Simulation summary

orthorhombic Ag$_{3}$Ga$_{3}$Sn$_{2}$ (space group Pmm2, orthorhombic) by SCAN -> density of states within about 0.2 eV of the Fermi level 0.374 states/eV per atom
hcp Ta (space group P63/mmc) by GGA-PBE -> density of states within about 0.2 eV of the Fermi level 1.302 states/eV per atom, energy relative to the bcc structure 275.6 meV/atom